DFT results

Q: What does GGA-PBE give for the (110) face of VNiSi in F-43m, #216 (7.8 Å thick film) (remark: doubtful)?
A: The D(E) averaged from about 0.2 eV below to about 0.2 eV above E_F is 0.614 states/eV per atom.

Q: What does LDA give for a free-standing 2D crystal of YMoSe3 in P3m1, #156 (layer count 1)?
A: The D(E) averaged from about 0.2 eV below to about 0.2 eV above E_F is 0.937 states/eV per atom and the largest local spin magnetic moment μ_spin is 0.000 μ_B.

Task: estimate the PBE+D3(BJ) result for the (001) face of Cu3Al2 in C2/m, #12 (12.7 Å thick film).
Answer: D(E) averaged from about 0.2 eV below to about 0.2 eV above E_F 0.298 states/eV per atom

Q: What does WC give for the (100) face of MnP-type NiGe (7.9 Å thick film)?
A: The D(E) averaged from about 0.2 eV below to about 0.2 eV above E_F is 0.548 states/eV per atom.